Calculated properties

Q: What does HSE give for O₂ as a molecular interstitial in an amorphous oxide with cation composition In:Zn = 5:1 (at a site beside a void where it rests at charge 0 as a triplet O2 molecule, with O bonded to no metal, and O bonded to no metal) (remark: a learned potential made the glass; not checked against measurements, and a related check on crystals missed; one site in one model)?
A: The (0/2−) defect level below the bottom of the conduction band is 0.05 eV, the (0/1−) defect level below the bottom of the conduction band is 0.11 eV and the (1−/2−) defect level below the bottom of the conduction band is 0.00 eV.

Task: estimate the HISS result for O_i in a-InGaZnO₄ (at a site where it rests at charge 0 as a peroxide ion, with O bonded to Ga at 1.88 Å, Zn at 2.07 Å, and O bonded to Zn at 2.00 Å, Zn at 2.22 Å) (remark: a learned potential made the glass; not checked against measurements, and a related check on crystals missed; a single hole may be bound too weakly; one site in one model).
Answer: (0/1−) defect level below the bottom of the conduction band 1.02 eV and (0/1−) defect level above the top of the valence band 2.47 eV

Task: estimate the r2SCAN+rVV10//rev-vdW-DF2 result for the (001) surface of RhSi (rhodium silicide) (space group #62) (outer planes as cut: Si/Rh/Rh/Si at depths of 0.0/0.9/1.5/2.5 Å, axes: 5.6 × 3.1 × 6.4 Å) (remark: not checked against measurements).
Answer: surface energy γ 2.52 J/m^2

Task: estimate the r2SCAN-D4//ωB97X-D3(BJ) result for gaseous AlMe2(GeH3) (name: (germyl)dimethylaluminium) (remark: not checked against measurements).
Answer: vertical IP 8.89 eV, adiabatic ionization energy 8.14 eV, AEA 0.66 eV and E(neutral) − E(anion) at the anion's equilibrium geometry 1.39 eV

Task: estimate the rev-vdW-DF2//r2SCAN+rVV10 result for the etch step (*Ge)3GeH + H2O(g) + H2O(g) → (*Ge)3Ge(OH) + H2(g) + H2O(g) (H2O replacing H, with a second H2O as the proton's relay) on H-terminated Ge(111) (one H per surface Ge atom) (1.25 nm² cell) (remark: r2SCAN+rVV10 missed its lab check on barriers).
Answer: activation energy Ea with respect to the adsorbed reactant state 1.45 eV, relative TS energy (separated reactants = 0) 0.96 eV, reverse activation energy relative to the adsorbed products 1.41 eV and effective activation energy Ea,eff (largest rise from any state to any subsequent state, desorption included) 1.45 eV

Q: What does rev-vdW-DF2 give for the reaction RuCl₄* + H* → RuCl₃* + HCl* on the Ru(0001) surface (remark: this method missed its lab check; probably too high; only an estimate, as no saddle converged; the top lies below the separated reactants or products)?
A: The activation barrier with respect to the separately adsorbed reactants is 1.76 eV.

Q: What does r2SCAN+rVV10 give for a slab of hexagonal wurtzite GaN(0001) in contact on both sides with the B-terminated surface of short-circuited ZrB₂(0001) electrodes (8 cation planes thick, AlB2-type ZrB2 strained to fit the film, abrupt single-domain model, at the interface that the polarization points toward) (remark: not checked against measurements)?
A: The number of contacts per unit area between film Ga and electrode B atoms is 11.4 per nm², the length of the shortest contact between gallium in the film and boron in the electrode is 2.19 Å and the average length of interfacial contacts between Ga atoms of the film and B atoms of the electrode is 2.19 Å.

Q: What does HSE give for a Ge-for-In substitution (Ge(In)) in InN (indium nitride) (charge +1)?
A: The nearest-neighbor Ge–N distance is 1.92 Å, the k_stretch(Ge–N) for the nearest N is 9.2 eV/Å², the Ge–N distance (2nd to 4th nearest N atoms) is 1.93 Å and the Ge–N stretching force constant for the 2nd to 4th nearest N atoms is 8.4 eV/Å².

Q: What does r²SCAN give for interstitial Cl (Clᵢ) in ZrN (zirconium nitride) (space group #225) (most stable site, Cl takes a site of N and pushes that atom out, Cl next to 4 N and 6 Zr, host N displaced off the lattice sites)?
A: The energy quantum of the softest of the three localised chlorine vibrations with the host held fixed is 42 meV, the Cl LVM energy (middle of 3 modes, fixed host) is 42 meV and the ħω_max of the three Cl modes (fixed host) is 47 meV.

Task: estimate the PBEsol ΔSCF on r2SCAN+rVV10 geometries result for a Br atom (in Br2Si; bonded to Si) of reacted SiBr4 (split into Br2Si (on Ir) and 2 × Br (on Ir)) on bare Ir(111) (coverage 0.98 per nm²) (remark: its lab check passed, but had no case like this; other products may be lower).
Answer: binding energy Eb of the bromine 3d5/2 level with respect to the Fermi energy after calibration to one experimental line 69.12 eV

Q: What does r²SCAN give for tetragonal (P42/nmc) Hf₀.₅Zr₀.₅O₂:Ga with Ga at a cation-site fraction of 12.5% and compensating V_O at an O-site fraction of 3.12% (clamped to the polar phase's (001) plane at -2% biaxial strain, in its own lowest orientation, one quasi-random Hf14Zr14Ga4O62 cell) (remark: not checked against measurements; the tetragonal cell is distorted, and is tetragonal only on average)?
A: The mean optical dielectric constant is 4.77.

Task: estimate the r2SCAN on HSE06 geometries result for N on O's site next to N on O's site in monoclinic HfO2 (space group P21/c) (charge -1, spin 1/2, on the O site with 4 Hf at a mean 2.20 Å and the O site with 4 Hf at a mean 2.20 Å, about Ci symmetry, nucleus: Hf with 6 O at 2.04 to 2.26 Å and 1 N at 2.17 Å, 2.17 Å from the atom with the most spin, mean of 2 alike) (remark: this charge is never the stable one; the isotropic part lacks core polarization).
Answer: A_iso(¹⁷⁷Hf) 10.1 MHz and ¹⁷⁷Hf dipolar HFC A_dip (A∥ = A_iso + 2A_dip) 2.13 MHz

Q: What does rev-vdW-DF2 give for the surface reaction Ti(C₂H₅)Cl₃* → Ti(C₂H₄)Cl₃* + H* on the Al-terminated γ-TiAl(110) surface (remark: this method puts whole depositions too far uphill)?
A: The ΔEr (each adsorbed species calculated separately) is 0.09 eV.

Task: estimate the HSE06 ΔSCF on r2SCAN+rVV10 geometries result for a C atom (bonded to 2 O and C, and to N of the surface) of intact adsorbed acetic acid on clean GaN(10-10) surface (coverage 1.01 per nm²) (remark: its lab check passed, but had no case like this; at best metastable, as a reacted form is lower).
Answer: C 1s binding energy (referenced to the vacuum level of the adsorbate-free surface, calibrated to one measured line) 292.70 eV

Task: estimate the PBEsol (partly with r2SCAN force constants) + T-matrix and Boltzmann transport result for a Ge-for-In substitution (Ge(In)) in InAs (indium arsenide) (charge +1, no free-carrier scattering, 1e20 defects/cm³) (remark: the same calculation in r2SCAN missed its lab check on dopants that give free carriers; the defect's scattering is probably a little low; the host's gap nearly or wholly closes in this functional).
Answer: phonon thermal conductivity at 300 K with defect-induced force-constant changes but no mass difference 17.2 W/(m·K)

Q: What does ωB97M-V//PBE0-D3(BJ) give for the gas-phase reaction AlCl2(OiPr) → AlCl2 + OiPr (remark: not checked against measurements)?
A: The bond dissociation energy at 298 K (as an enthalpy) is 480.1 kJ mol⁻¹, the ΔG (298 K, 1 bar) is 426 kJ mol⁻¹, the ΔG (500 K, 1 bar) is 386 kJ mol⁻¹ and the ΔG (700 K, 1 bar) is 347 kJ mol⁻¹.